Formula  Space group  Method  Result
CaFe$_4$Ge$_6$  I$\bar{4}$2m, #121  DFT (r2SCAN)  largest spin moment within a sphere 1.78 μB; best other order less best altermagnet -40 meV per magnetic atom
CaCo$_2$Ge$_4$La  Amm2, #38  DFT (r2SCAN)  largest spin moment within a sphere 0.90 μB